Crystal	Space group	Theory	Formation energy [eV atom⁻¹]
Cu2In4Ni	R-3m, #166	HSE06 hybrid DFT	-0.02
SiTiV	P4/nmm, #129	AM05	-0.74
Ba2O6PbSn	R3, #146	MACE-MPA-0 (machine-learned potential)	-2.04
CaClSTl	R3m, #160	RPA@r2SCAN	-1.82